Relaxed structures from a DFT study of the aqueous equilibrium [Sc(H3SiO4)(H2O)5]²⁺ ⇌ [Sc(H3SiO4)(OH)(H2O)4]⁺ + H⁺; ligand, in any protonation state: silicate

They can include metastable forms and fragments. Learned potentials proposed many of the starting structures.

A dissolved species (12 H, 9 O, 1 Sc and 1 Si atoms, charge +1, singlet), relaxed in B3LYP-D4 in a continuum of water:
23
pbc="F F F"
Sc 0.342 -0.584 -0.774
O 0.894 0.294 0.918
Si 0.456 0.759 2.376
O -1.123 0.262 2.537
O 0.554 2.376 2.671
O 1.425 0.062 3.505
O 1.326 -2.259 -0.698
O -0.757 -1.371 -2.562
O -0.748 1.301 -1.385
O -1.493 -1.188 0.294
O 1.877 0.336 -2.062
H -0.356 -2.091 -3.075
H -1.604 0.406 3.366
H -1.239 1.366 -2.22
H 1.414 -2.943 -1.376
H 2.482 -0.22 -2.578
H -2.349 -1.168 -0.161
H 1.376 0.378 4.419
H -1.213 -0.802 -3.203
H -0.029 2.968 2.173
H 1.68 1.114 -2.608
H -1.605 -0.717 1.157
H -1.308 1.724 -0.715

A dissolved species (14 H, 10 O, 1 Sc and 1 Si atoms, charge +1, singlet), relaxed in B3LYP-D4 in a continuum of water:
26
pbc="F F F"
Sc 0.49 0.329 -0.266
O -3.175 -0.076 -0.431
Si -2.48 -0.25 1.046
O -1.023 0.403 1.092
O -2.227 -1.86 1.404
O -3.592 0.373 2.086
O 2.345 0.119 0.983
O 1.763 -0.944 -1.774
O 0.331 -1.834 0.401
O 1.764 1.699 -1.616
O 0.543 2.416 0.627
O -0.869 0.304 -1.718
H -2.456 0.06 -1.111
H -2.952 -2.493 1.286
H -3.469 0.214 3.033
H 3.028 0.808 0.962
H 2.816 -0.729 1.012
H 1.263 -1.56 -2.333
H 2.496 -1.464 -1.407
H -0.542 -2.081 0.784
H 0.578 -2.544 -0.212
H 2.351 1.167 -2.176
H 2.297 2.44 -1.289
H 1.359 2.898 0.837
H 0.011 2.395 1.439
H -0.649 0.207 -2.655

A dissolved species (16 H, 11 O, 1 Sc and 1 Si atoms, charge +1, singlet), relaxed in B3LYP-D4 in a continuum of water:
29
pbc="F F F"
Sc -0.286 0.288 -0.407
O 0.316 -1.332 0.686
Si 0.749 -1.379 2.223
O -0.131 -0.347 3.147
O 0.573 -2.831 2.979
O 2.359 -0.939 2.224
O 0.966 -0.143 -2.257
O -0.62 1.446 1.225
O -2.397 -0.294 0.411
O 0.298 2.463 -1.199
O 1.988 0.769 0.051
O -1.815 0.938 -1.998
O -1.168 -1.77 -1.461
H -0.004 2.182 1.35
H -0.407 0.43 2.576
H -0.701 -2.326 -0.811
H -0.39 3.127 -1.035
H 1.789 0.366 -2.332
H -1.469 1.348 -2.806
H 2.147 1.711 0.208
H -2.97 -0.782 -0.2
H 2.794 -0.776 3.075
H 1.132 -3.566 2.685
H 0.506 2.542 -2.144
H -0.797 -2.016 -2.322
H 2.332 0.294 0.838
H -2.423 0.243 -2.296
H -2.914 0.465 0.721
H 0.545 -0.112 -3.131

A dissolved species (12 H, 9 O, 1 Sc and 1 Si atoms, charge +1, singlet), relaxed in B3LYP-D4 in a continuum of water:
23
pbc="F F F"
Sc 0.06 -0.081 0.203
O 0.134 2.605 -2.778
Si -0.255 1.089 -2.243
O -0.903 0.473 -3.636
O -1.242 1.043 -0.956
O 0.981 0.239 -1.627
O 2.272 -0.201 0.642
O -2.016 -0.573 0.964
O -0.086 -2.172 -0.459
O 0.363 -1.061 2.291
O 0.274 1.746 1.407
H 0.554 3.196 -2.137
H -1.236 -0.434 -3.589
H 2.841 -0.325 -0.134
H 2.607 -0.784 1.342
H -2.253 -0.724 1.892
H -2.673 0.042 0.599
H 0.617 -2.55 -1.012
H -0.38 -2.878 0.139
H 0.277 -2.027 2.323
H -0.185 -0.729 3.02
H 0.72 1.743 2.27
H -0.471 2.365 1.48

A dissolved species (12 H, 9 O, 1 Sc and 1 Si atoms, charge +1, singlet), relaxed in B3LYP-D4 in a continuum of water:
23
pbc="F F F"
Sc 0.347 -0.594 -0.773
O 0.901 0.265 0.928
Si 0.455 0.753 2.376
O -1.127 0.262 2.534
O 0.554 2.375 2.645
O 1.414 0.073 3.523
O 1.331 -2.27 -0.716
O -0.762 -1.369 -2.558
O -0.74 1.297 -1.37
O -1.488 -1.197 0.295
O 1.884 0.337 -2.048
H -0.351 -2.047 -3.119
H -1.61 0.409 3.36
H -1.183 1.387 -2.229
H 1.412 -2.951 -1.397
H 2.491 -0.208 -2.573
H -2.346 -1.197 -0.157
H 1.368 0.413 4.429
H -1.289 -0.808 -3.148
H -0.023 2.96 2.132
H 1.705 1.137 -2.57
H -1.605 -0.723 1.156
H -1.339 1.696 -0.719

A dissolved species with 12 outer waters (36 H, 21 O, 1 Sc and 1 Si atoms, charge +1, singlet), relaxed in B3LYP-D4 in a continuum of water:
59
pbc="F F F"
Sc -0.012 -0.78 -0.356
O 0.604 0.289 1.158
Si 0.776 0.974 2.589
O -0.408 0.492 3.645
O 0.661 2.614 2.489
O 2.215 0.579 3.278
O 1.405 -2.202 -0.093
O -0.802 -1.867 -2.145
O -1.767 0.611 -0.681
O -1.46 -1.97 0.795
O 1.088 0.451 -1.776
H -0.066 -2.232 -2.707
H -0.565 -0.483 3.669
H -2.602 0.233 -0.314
H 1.343 -3.039 -0.575
H 1.869 0.024 -2.212
H -2.39 -1.649 0.776
H 3.006 0.628 2.676
H -1.345 -1.295 -2.731
H -0.048 2.901 1.868
H 0.644 0.992 -2.483
H -1.227 -2.116 1.75
H -1.657 1.489 -0.217
O -0.617 -2.231 3.342
H 0.34 -2.444 3.161
H -0.941 -2.896 3.968
O -2.524 5.24 -0.18
H -3.466 5.384 0.005
H -2.457 5.288 -1.147
O -0.11 1.888 -3.723
H -0.92 1.335 -3.817
H 0.363 1.798 -4.564
O 3.187 -0.892 -2.834
H 3.646 -1.079 -1.975
H 3.838 -0.471 -3.414
O -2.226 0.193 -3.355
H -2.241 0.499 -2.418
H -3.143 0.226 -3.667
O -1.556 2.843 0.8
H -1.935 3.686 0.457
H -2.142 2.549 1.539
O 1.947 -2.451 2.578
H 2.251 -1.563 2.835
H 1.773 -2.389 1.601
O -3.885 -0.72 0.433
H -4.358 -0.311 1.175
H -4.571 -1.117 -0.127
O 3.903 -1.376 -0.274
H 4.491 -2.122 -0.082
H 2.966 -1.73 -0.164
O 4.304 0.615 1.575
H 4.348 1.445 1.078
H 4.159 -0.088 0.892
O 1.321 -2.827 -3.491
H 2.039 -2.166 -3.348
H 1.239 -2.914 -4.452
O -2.795 1.777 3.019
H -3.485 1.114 2.866
H -2.003 1.262 3.303

A dissolved species with 12 outer waters (38 H, 22 O, 1 Sc and 1 Si atoms, charge +1, singlet), relaxed in B3LYP-D4 in a continuum of water:
62
pbc="F F F"
Sc 0.497 0.248 -0.538
O -3.185 0.901 -0.491
Si -2.451 0.531 0.932
O -0.875 0.76 0.835
O -2.629 -1.092 1.284
O -3.199 1.414 2.101
O 1.627 -0.944 1.055
O 1.548 -1.242 -1.975
O -0.649 -1.723 -0.517
O 1.945 1.378 -1.868
O 1.652 1.719 0.755
O -0.919 0.787 -1.934
H -2.477 0.88 -1.2
H -3.538 -1.471 1.4
H -2.748 1.319 2.969
H 2.332 -0.421 1.467
H 1.92 -1.891 1.089
H 1.542 -2.204 -1.735
H 2.467 -1.002 -2.172
H -1.365 -1.804 0.146
H -0.196 -2.589 -0.606
H 1.751 1.423 -2.837
H 2.198 2.293 -1.607
H 1.972 2.563 0.364
H 1.229 1.958 1.619
H -0.901 0.259 -2.748
O -1.357 0.848 4.168
H -1.493 0.818 5.126
H -1.015 -0.043 3.913
O 0.595 2.515 3.133
H 1.279 2.632 3.81
H -0.087 1.937 3.552
O 1.13 -3.725 -1.065
H 1.625 -3.858 -0.219
H 1.108 -4.574 -1.529
O 0.554 -4.049 3.339
H 0.087 -3.178 3.276
H -0.112 -4.714 3.108
O 2.408 3.832 -0.778
H 1.647 4.406 -1.067
H 3.208 4.377 -0.809
O -0.481 -1.525 3.016
H -1.286 -1.545 2.451
H 0.22 -1.211 2.406
O -0.713 3.13 -3.191
H -0.832 2.296 -2.646
H -0.009 2.865 -3.813
O 1.3 1.58 -4.526
H 2.021 1.601 -5.173
H 0.863 0.699 -4.632
O 0.237 5.134 -1.657
H -0.413 5.299 -0.957
H -0.154 4.404 -2.213
O 2.29 -3.557 1.338
H 1.707 -3.831 2.097
H 3.197 -3.799 1.58
O 0.05 -0.828 -4.293
H 0.603 -1.134 -3.539
H 0.038 -1.557 -4.93
O -5.131 -2.06 1.592
H -5.262 -2.527 2.432
H -5.371 -2.709 0.912

A dissolved species with 12 outer waters (40 H, 23 O, 1 Sc and 1 Si atoms, charge +1, singlet), relaxed in B3LYP-D4 in a continuum of water:
65
pbc="F F F"
Sc -0.325 -0.516 0.08
O 0.237 -1.897 1.475
Si 0.712 -1.889 3.018
O -0.569 -1.831 4.054
O 1.609 -3.197 3.413
O 1.692 -0.581 3.282
O 1.04 -0.951 -1.592
O -0.857 1.153 1.141
O -2.473 -1.067 0.912
O 0.802 3.344 -2.229
O 1.725 0.262 0.636
O -1.564 0.379 -1.515
O -1.205 -2.428 -1.033
H -0.168 1.773 1.435
H -1.199 -1.091 3.902
H -1.968 -2.68 -0.486
H -0.167 3.269 -2.079
H 1.905 -0.479 -1.66
H -1.704 1.343 -1.689
H 1.945 1.202 0.42
H -3.164 -0.553 0.465
H 1.287 0.196 3.757
H 1.352 -4.082 3.05
H 1.018 2.668 -2.91
H -0.552 -3.157 -0.911
H 1.857 0.139 1.603
H -1.862 -0.124 -2.302
H -2.531 -0.8 1.85
H 0.735 -1.052 -2.524
O -1.992 0.424 3.371
H -2.801 0.92 3.558
H -1.598 0.796 2.517
O 0.862 3.315 2.296
H 1.403 3.259 1.471
H 0.338 4.125 2.214
O -2.851 2.844 0.695
H -2.116 2.19 0.896
H -2.717 3.577 1.314
O 3.329 0.428 -2.198
H 3.982 -0.162 -2.603
H 2.865 0.853 -2.957
O 0.991 -5.588 2.264
H 0.855 -5.199 1.367
H 0.128 -5.95 2.517
O 1.61 1.455 -4.098
H 1.853 1.791 -4.974
H 1.088 0.632 -4.258
O 0.34 -0.97 -4.254
H -0.619 -1.19 -4.171
H 0.728 -1.657 -4.815
O 0.748 -4.064 -0.022
H 0.689 -3.265 0.573
H 1.606 -3.993 -0.468
O 0.453 1.537 4.389
H 0.607 2.201 3.679
H -0.463 1.228 4.231
O -2.162 -1.515 -3.433
H -1.933 -2.093 -2.671
H -3 -1.838 -3.796
O -1.927 3.041 -1.804
H -2.342 3.137 -0.903
H -2.581 3.357 -2.445
O 2.205 2.848 -0.014
H 1.694 3.049 -0.85
H 3.118 3.125 -0.179
